Computed values

At the transition-state theory on r2SCAN+rVV10 level, the reaction Cl* + MoO2Cl2 → MoO2Cl3* (bound by one of its O in the place of that Cl) on Si(100)-(2×1) with two Cl per dimer, one on each dimer atom (in-plane cell area 1.18 nm², pressure of the gas 10 Pa) (remark: this method missed its lab check on sticking probabilities; with estimated vibrations) shows a log10(ν / s⁻¹) of the reaction out of the adsorbed state at 250 °C of 11.0 and a base-10 logarithm of the unimolecular rate constant from the adsorbed state in s⁻¹ at 250 °C of 6.5.
According to transition-state theory on r2SCAN+rVV10, the reaction HfCl4 → HfCl3* + Cl* at a full inhibitor layer of acetylacetone (enol) (bound by Hacac + OH* → C5H7O2* + H2O; 2.5 per nm²) on amorphous-like RuO$_{2}$ layer on Ru(0001) with 3.8 surface OH per nm² (modelling Ru's native oxide) (in-plane cell area 1.57 nm², pressure of the gas 10 Pa) (remark: not checked against measurements; one patch of a glass that a learned potential made; with estimated vibrations) has a log10(ν / s⁻¹) of the reaction out of the adsorbed state at 250 °C of 13.1 and a base-10 logarithm of the unimolecular rate constant from the adsorbed state in s⁻¹ at 250 °C of 3.9.